DFT results

Within vdW-DF-cx, Ba$_4$SiGe$_3$O$_{12}$ (P1) (remark: doubtful: it includes the strain energy of another functional's geometry) is found to have a ΔE$_f$ of -2.6 eV atom⁻¹.
Within PBE, Fe$_2$Ni(110) (I4/mmm) (8.8 Å film) is found to have a total magnetic moment per atom of 2.0 Bohr magnetons per atom.
Within LDA, HfZrGe$_2$O$_8$ (I$\bar{4}$) (remark: doubtful: it includes the strain energy of another functional's geometry) is found to have a ΔE$_f$ of -3.0 eV atom⁻¹.
ScZnAlO$_4$ (R3m) was studied in HSE06, where its calculated direct gap E$_g$,dir equals 5.080 eV.
Within MACE-MPA-0+D3(BJ) (machine-learned potential), Br substituting for Se in W2Mo2S7Se (P3m1) (1 in 4) is found to have a substitution energy E$_{sub}$ of 0.6 eV.
Within PBE+D3(BJ), a 2D form of ordered InTe$_{0.5}$Se$_{0.5}$ (R3m) (2 layers) is found to have a calculated band gap E$_g$ of 0.8 eV.
ordered Ga$_{0.75}$Al$_{0.25}$N(11$\bar{2}$0) (P3m1) (6.4 Å film) was studied in PBEsol (remark: doubtful: it includes the strain energy of another functional's geometry), where its surface energy equals 1.9 J m-2.
Within r2SCAN, the (010) facet of SbPO$_4$ (antimony orthophosphate) (P2$_1$/m) (18.2 Å film) (remark: doubtful: it includes the strain energy of another functional's geometry) is found to have a surface energy of 0.2 J m-2.
The (10-10) surface of InAlO3 (P63/mmc) (5.6 Å film) was studied in PBEsol, where its calculated band gap E$_g$ equals 1.5 eV.
TiMoCS(11$\bar{2}$0) (P$\bar{6}$m2) (6.4 Å film) was studied in PBE, where its electronic density of states near the Fermi level (within about 0.2 eV) equals 0.612 states/eV per atom.
Within LDA, RhRu$_2$(10$\bar{1}$0) (P$\bar{3}$m1) (11.7 Å film) is found to have a surface energy of 3.6 J m-2.
Within PBEsol, the As$_{Ge}$ defect in Hf$_3$Ge$_2$ (P4/mbm) (1 in 12) is found to have a substitution energy E$_{sub}$ of -0.5 eV.
Within LDA, Cs3RbAu4 (Im-3m) is found to have a B$_0$ of 21 GPa.
Within PBEsol, the neutral V$_{Cd}$ defect (site 1 of 3) in ordered Cd$_{0.75}$Zn$_{0.25}$S (P3m1) (32-atom cell, from the pure elements) is found to have a defect formation energy of 3.9 eV.
The neutral V$_{O}$ defect (next to 3 In and 1 Mg) in InGaMgO$_4$ (R3m) (28-atom cell) was studied in HSE06@PBE, where its calculated largest E$_g$ near the Fermi energy equals 1.743 eV and its calculated gap between the highest occupied and lowest unoccupied levels equals 1.743 eV.
Within PBE, the (0001) surface of hcp Ir (P63/mmc) (20.0 Å film) is found to have an average nearest-neighbour interatomic distance of 2.713 angstrom, a vertical distance between the film's topmost and bottommost nuclei of 17.68 angstrom and a separation of the closest pair of atoms of 2.696 angstrom.